Y3B2 in R-3m
functional: r2SCAN+rVV10
heat of formation: 0.06 eV/atom

AlW5 in P4/mmm, keeping the Cr5Al lattice
functional: DFT-LDA
computed energy gap: 0.00 eV

Ga5N4P in R3m
functional: PET-MAD-S 1.6 (machine-learned potential)
lowest zone-centre optic mode frequency (negative when imaginary): 68.87 cm⁻¹

PbSnSi2O8 in P2/m
functional: DFT (PBEsol)
remark: doubtful
static ε_r: 15.7

TiTaNb2Si2 in Immm
functional: DFT (PBEsol)
remark: doubtful: the cell and its end members may not have kept one structure
mixing energy relative to NbTiSi and NbTaSi in the I4/mmm structure: -10.45 meV per atom

GaSc2Y2N5 in Immm
functional: DFT (r2SCAN)
heat of formation: -1.56 eV/atom

Nb6CN5 in P-31m
functional: DFT (r2SCAN)
ρ_ph(300 K) in the ab plane: 29.29 μΩ-cm
phonon contribution to the c-axis resistivity at 300 K: 19.12 μΩ-cm
dimensionless electron–phonon coupling λ_el-ph: 0.358
electron mean free path λ (300 K): 7.545 nm

GaAgZr in C2/m
functional: DFT (r2SCAN)
average of the 10 shortest interatomic distances from the Ag site: 2.939 angstrom

anatase TiO2 in I41/amd, -1.6% biaxial strain in the (001) plane
functional: hybrid DFT (HSE06)
computed min. direct gap: 4.049 eV
measured: unstrained TiO2 (anatase, I41/amd): smallest direct gap 3.5 eV

MgLaPd2Ga in I-4m2
functional: DFT-LDA
volume: 19.3 Å3/atom

HgB2C8N8 in P-3m1, -3% biaxial strain in the (0001) plane
functional: HSE06+D3
out-of-plane strain normal to (0001): 2.704 %

IrTaGe in F-43m, (110) plane strained biaxially by -1%
functional: PBEsol+SOC
computed min. direct gap: 1.420 eV